DFT results

1T-VSe2 / vdW-DF-cx / spin moment at the V site 0.34 μ_B
Na1 O4 V2 (space group C2/c, no. 15) / optB88-vdW / spin moment at the V site 0.00 μ_B
Rh2VSn (space group I4/mmm) / AM05 / spin moment at the V site 0.99 μ_B
tetragonal V5Si3 / SCAN / spin moment at the V site 0.58 μ_B